DFT results

Formula; Symmetry; System; Theory; Remark; CBM effective mass [m_0]; experiment
CsNaZnS2; C2/c; +3% uniaxial strain along [100], other dimensions held; PBEsol; -; 0.25; -
LiAgPb2S3; Cm; in the unit cell of NaLiPb2S3; r2SCAN; -; 0.39; -
CaN6; Fddd; -3.6% isotropic strain within the (100) plane; HSE06; -; 0.77; -
C6H8O4; P1; +2.4% isotropic strain within the (010) plane; r²SCAN+D3(BJ); doubtful; 2.94; -
SrMg2P2O8; P-3; -; PBEsol+D3(BJ); -; 0.50; -
MgBeSi2As4; I-4; -; LDA; -; 0.43; -
LiCa2AgCl6; R3; +2% biaxial strain in the (0001) plane, other dimensions held; r2SCAN; -; 0.53; -
SnBi4S7; P-3m1; -; SCAN+rVV10; -; 0.24; -
xenon; Fm-3m; -; LDA+SOC; -; 0.44; -
Ca2ScAgS4; P2/m; [100] axis strained uniaxially by -1.2%; PBEsol; doubtful; 0.54; -
Cd2PbSe2Te; P3m1; on the lattice of Cd2HgSe2Te; LDA; -; 0.37; -
keatite (SiO2); P43212; -1.5% uniaxial strain along [001]; PBEsol; -; 0.53; SiO2 (amorphous): electron mass = 0.5 m_e (film, tunnelling effective mass, thermally grown thin oxide, Fowler-Nordheim tunnelling)
Mg6SeS2Te3; P31m; +0.5% isotropic strain within the (0001) plane; TASK; -; 0.31; -
Ba2Ag2O2Se; Immm; -; OFR2; -; 0.22; -
cesium hexafluoroaurate; R-3; -; HSE06; doubtful; 3.37; -
potassium niobate; Amm2; under 5 GPa pressure; PBEsol; -; 0.43; -
SnB2ZrO6; R-3; -; r2SCAN; -; 1.17; -
BaYLiSe3; P21/m; -; PBEsol; -; 0.43; -
Ba4Zr3TiO12; P4/mmm; -; r²SCAN+rVV10; -; 0.78; -
C12Cl8N4Se2; C2/m; -; rVV10; doubtful: the gap is so narrow that the bands may be inverted; 6.93; -
Na2ScSbSe2S2; P2/m; -; HSE06; -; 0.38; -
Na5AuCl4; C2/m; -; revTPSS; doubtful; 0.55; -
GaAl4Sb5; I-4m2; -; SCAN; -; 0.13; -
MgLi2SiTe4; I-42m; -; PBEsol; -; 0.34; -
GaAlP2; R3m; -; PBEsol; -; 0.34; -
Pb4ZnS5; I4; -; WC; -; 0.26; -
scandium pyrogermanate; C2/c; in the unit cell of Al2Ge2O7; r2SCAN; -; 0.57; -
Cs6TeSO8F2; F-43m; +3% biaxial strain in the (111) plane; PBEsol; -; 0.90; -
LiInGeSe4; I-4; -; PBEsol; -; 0.16; -
Pb4Te2SSe; Cm; -; sX-LDA; -; 0.42; -
Lu3Cu3SeS5; P31m; [1-100], [11-20] shear strain component = +1.5%; PBEsol; doubtful; 0.62; -
C14H8N2; P21; under 3 GPa pressure; SCC-DFTB+LJ (tight binding); doubtful: this method may have relaxed the cell to another structure than the given one; 6.79; -